Simulation summary

Task: estimate the r2SCAN+rVV10 result for InSc₂TlS₄ [P-6m2].
Answer: cell volume per atom 22.6 Å3/atom